DFT results

Co1 Ir1 Sc2 [Fm-3m, #225] by LDA => average DOS within approximately ±0.4 eV of the Fermi level 0.448 states/eV per atom, electron spin polarization in an energy window around E_F 3.76 %, largest on-site spin moment 0.148 Bohr magnetons
Cu1 Ni1 P4 U2 [P-4m2, #115], 1 + 1 superlattice by PBEsol+SOC => average DOS within approximately ±0.4 eV of the Fermi level 1.258 states/eV per atom, largest on-site spin moment 1.222 Bohr magnetons, magnitude of the largest atomic orbital magnetic moment 1.492 Bohr magnetons
Cu4 La1 Li2 P4 Y1 [P-3m1, #164], 1 + 1 superlattice by PBEsol => average DOS within approximately ±0.4 eV of the Fermi level 0.103 states/eV per atom
As1 S1 U1 [P4/nmm, #129] by PBEsol => average DOS within approximately ±0.4 eV of the Fermi level 1.605 states/eV per atom, electron spin polarization in an energy window around E_F 69.05 %, largest on-site spin moment 1.855 Bohr magnetons; vs experimental value: ordered moment = 1.14 μB (for U, neutron diffraction)